Crystal  Symmetry  Case  Functional  Remark  Result
O vacancy in an O-enriched stack of amorphous Al₂O₃ between Mo(110) electrodes, 6.2 extra O per nm²  -  3.7 Å from the electrode's outer plane at interface 1, in the amorphous Al2O3, at a site bonded to 3 Al, 8.9×10¹³ per cm²  DFT-r2SCAN  one site in one model  shortest distance across the vacancy, Al-Al 2.75 Å
RuH₂(PF₃)₄ on CsCl-structured RuSi(110), mixed Ru/Si termination  -  -  optB88-vdW//rev-vdW-DF2  the same calculation in rev-vdW-DF2 missed its lab check  adsorption energy (negative if bound) -0.97 eV; formation energy (against Ru(s), HF(g), PH3(g) and H2(g)) -9.23 eV
Ti adatom on free-standing monolayer 2H-WS₂  -  -  dielectric-dependent range-separated hybrid r²SCAN  the same atoms are lower as another defect; such values missed their lab check  transition level above valence band (+1/0) 1.90 eV; transition level below conduction band (+1/0) 1.03 eV; transition level relative to the vacuum level (+1/0) -4.53 eV
the reaction CH3N(CH2)CHCN(CH2)CH3* → CH3N(CH2)CCHN(CH2)CH2* + H* on Ni-terminated δ-Ni2Si(100) (axes b < a < c)  -  -  harmonic transition-state theory on r²SCAN+rVV10//rev-vdW-DF2  the same calculation in rev-vdW-DF2 missed its lab check on barriers; the barrier may be too low, as DFT didn't follow the whole path  log10 of the forward rate constant in s⁻¹ (200 °C) 2.7; log10 of the forward rate constant in s⁻¹ (300 °C) 4.4; log10 of the forward rate constant in s⁻¹ (400 °C) 5.5; log10 of the backward rate constant in s⁻¹ (300 °C, per site at unit coverages) 5.8
a free-standing (10-10) film of 12 cation layers cut from α (corundum, R-3c) Al2O3  -  indexed on a 4.8 × 4.8 × 13.0 Å cell, with 3 HCl taken up on each face per 62 Å² cell  r²SCAN+rVV10  not checked against measurements  mean cation Bader charge in cation layer 1 (counted from the surface, mean of both faces) 2.48 e; mean cation Bader charge in cation layer 2 (counted from the surface, mean of both faces) 2.52 e; mean cation Bader charge in cation layer 3 (counted from the surface, mean of both faces) 2.52 e; mean cation Bader charge in cation layer 4 (counted from the surface, mean of both faces) 2.52 e; mean cation Bader charge in cation layer 5 (counted from the surface, mean of both faces) 2.52 e; mean cation Bader charge in cation layer 6 (counted from the surface, mean of both faces) 2.52 e
vapor-phase oxidative addition reaction between Rh(acac)(CO) and HI yielding RhH(acac)I(CO)  -  acac: acetylacetonate  ωB97X-D3(BJ)  -  reaction entropy at 298 K and 1 bar -147.5 J/(mol K); zero-point contribution to the reaction enthalpy 10.5 kJ/mol
gaseous W(SiH3O)(OH)Cl2  -  -  ωB97M-V//ωB97X-D3(BJ)  strong spin-orbit coupling is left out  energy of the singlet relative to the triplet 19.5 kJ/mol
amorphous InGaZnO₄ with a low mass density of 5.24 g cm⁻³  -  Zn atom (neighbours O at 1.92, 1.95 and 2.01 Å; H at 1.79 Å; nearest metal Zn at 2.80 Å; 1.79 Å from the defect) at an O vacancy holding one H (charge +1; as H on metal; the missing O was bonded to 1 In, 1 Ga and 1 Zn; nearest metals Zn at 1.8 Å, In at 2.0 Å, Ga at 2.8 Å, Zn at 3.0 Å and Zn at 3.3 Å)  HSE06 ΔSCF on r²SCAN geometries  not checked against measurements; a learned potential made the glass; the structure isn't a minimum in HSE06; without the cell's charged background, about 0.2 eV higher per unit of positive charge  core-level Zn 2p binding-energy shift (relative to its element's mean in the defect-free film) -0.01 eV
AlHI/γ-TiAl(110) (Al-terminated)  -  -  rev-vdW-DF2  this method missed its lab check; some starts fell apart, so it may be short-lived  formation energy (against Al(s) and HI(g)) -2.03 eV
3C-SiC  F4̄3m, cubic  Nᵢ defect, in its lowest form at each charge  DD-r²SCAN  not checked against measurements  relaxation volume (charge 0) 11.4 Å³; slope of the formation energy with tensile biaxial strain in the (001) plane (charge 0, minimum over orientations) -325 meV/%; slope of the formation energy with tensile biaxial strain in the (001) plane (charge 0, maximum over orientations) -27 meV/%; slope of the formation energy with tensile strain under uniaxial stress along [110] (charge 0, minimum over orientations) -173 meV/%; slope of the formation energy with tensile strain under uniaxial stress along [110] (charge 0, maximum over orientations) 2 meV/%
thermal atomic layer deposition of WSi₂ from WCl₆ followed by Si₂H₆ on the Si-terminated (112) surface of tetragonal WSi₂  -  doses: 10 Pa for 2 s then 100 Pa for 10 s, with 5 s purges  a mean-field microkinetic model on rev-vdW-DF2 (worse than guessing on published processes)  this model missed its lab check; some by-products' volatility is assumed; whether it grows is reversed if a metal atom can join or leave the film with one halogen; saturation is unsure, as dense layers rebuild the surface; rests on which adsorbates are assumed to crowd each other; the precursor may go on decomposing, so the real window may end far lower; the film may be impure; by-products leave only because the model's crowding weakens their binding; a dose's limit may be the assumed depth at some temperatures  lowest temperature of the ALD window (scanned from 50 to 400 °C) 250 °C; highest temperature of the ALD window (scanned from 50 to 400 °C) 400 °C
o-HfO₂  Pca2₁, orthorhombic  (Vac_Hf + Vac_O) complex, charge -3, spin 1/2, on the O site with 3 Hf at a mean 2.10 Å, about C1 symmetry, nucleus: Hf with 6 O at 2.02 to 2.24 Å, with the most spin  PBEsol on HSE06 geometries  hardly checked against measurements for such a metal; the electron may be partly the host's own; the orbital term is left out, and may be large; the isotropic part lacks core polarization  isotropic ¹⁷⁷Hf hyperfine coupling a 235 MHz; axial ¹⁷⁷Hf hyperfine coupling b (A∥ = a + 2b) 10.7 MHz
w-Ga₀.₇₅Sc₀.₂₅N:In with In at 8.33% of cation sites  -  stress-free, one quasi-random Ga32Sc12In4N48 cell  DFT-r2SCAN  not checked against measurements  lattice constant a 3.302 Å; lattice constant c 5.253 Å
bare NiSi(010), in the setting Pnma, whose b is the shortest axis  -  F atom (bonded to Si of the surface; one of 2 alike) of reacted XeF2 (split into Xe (on Ni) and 2 × F (on Si)), coverage 0.89 per nm²  RPBE ΔSCF on r²SCAN+rVV10 geometries  not checked against measurements; the thin slab distorts; the surface is metastable, as it has a lower form; other products may be lower  core-level F 1s binding-energy shift (relative to F bonded to Xe in gaseous XeF2, after adding the adsorbate-free surface's work function) -1.75 eV
a-Ga₂O₃  -  Ga atom (bonded to 4 O; 2.60 Å from the defect) at an O vacancy (charge +2; the missing O was bonded to 3 Ga; nearest metals Ga at 2.4 Å, Ga at 2.5 Å, Ga at 2.6 Å, Ga at 3.5 Å and Ga at 3.5 Å)  DFT-r2SCAN  such values missed their lab check; a learned potential made the glass; includes a lasting rearrangement of the glass  quadrupole coupling C_Q of ⁷¹Ga 14.8 MHz; field-gradient asymmetry η 0.30
gas-phase dissociative electron attachment e⁻ + InMe2(GeH3) → InMe2⁻ + GeH3  -  -  r²SCAN-D4//ωB97X-D3(BJ)  not checked against measurements  thermochemical threshold energy at 0 K 1.30 eV
aqueous [HfF3(OH)3]²⁻  -  octahedral, singlet  ωB97M-V/SMD//B3LYP-D4 with no outer waters  -  Wiberg bond order from Hf to F 0.55; Wiberg bond order from Hf to hydroxide 0.66
magnesium oxide MgO  -  As_O defect, charge +1, 2 unpaired electrons, no free-carrier scattering, 1e20 defects/cm³  PBEsol (partly with r²SCAN force constants) + T-matrix and Boltzmann transport  the same calculation in r2SCAN missed its lab check on dopants that give free carriers; the defect's scattering is probably a little low; leaves out scattering by the defect's spin or reorientation  lattice thermal conductivity at 300 K (with only the defect's force-constant change) 34.6 W/(m K)
aluminum nitride AlN  -  Br_N defect, charge +2, no free-carrier scattering, 1e20 defects/cm³, averaged over directions  HSE06 (partly with r²SCAN force constants) + T-matrix and Boltzmann transport  the same calculation in r2SCAN missed its lab check on dopants that give free carriers; the defect's scattering is probably a little low  lattice thermal conductivity at 300 K (with only the defect's force-constant change) 190 W/(m K)
bare Ag(111)  -  ordered monolayer of the thiol C11H24S (R-SH → RS* + ½ H2, R = undecyl), 3.97 molecules per nm², 2 per cell  rev-vdW-DF2  this kind of calculation missed its lab check; without the metal adatoms that real thiolates bind; such changes were mostly too negative  change in work function on coating -0.72 eV
quartz (SiO₂)  P3₂21, trigonal  (Zr_Si + Oᵢ) complex, charge +2, spin 1, about C1 symmetry, nucleus: O with 1 O at 1.22 Å and 1 Si at 1.91 Å, 1.22 Å from the atom with the most spin  DFT-HSE06  -  net p spin on the atom (in its PAW sphere) 0.578 electrons
the reaction CH3O* → HCHO* + H* on Rh(111)  -  -  harmonic transition-state theory on optB88-vdW//rev-vdW-DF2  the same calculation in rev-vdW-DF2 missed its lab check on barriers  log10 of the forward rate constant in s⁻¹ (200 °C) 6.9; log10 of the forward rate constant in s⁻¹ (300 °C) 7.9; log10 of the forward rate constant in s⁻¹ (400 °C) 8.7; log10 of the backward rate constant in s⁻¹ (300 °C, per site at unit coverages) 6.8
clean Ru(0001) surface  -  Hf atom (bonded to 4 N, and to 2 Ru of the surface) of intact adsorbed Hf(NEtMe)4, coverage 0.63 per nm²  PBEsol ΔSCF on r²SCAN+rVV10 geometries  its lab check passed, but had no case like this; its calibration, in a metal, may not carry over; less sure for a transition metal in a compound  core-level Hf 4f7/2 binding energy (from the Fermi level, calibrated to one measured line) 14.97 eV
gaseous CH3Br  -  name: bromomethane  CCSD(T)//ωB97X-D3(BJ)  not checked against measurements  adiabatic electron affinity (the anion is in loosely held pieces) 0.49 eV; anion vertical detachment energy (the anion is in loosely held pieces) 3.41 eV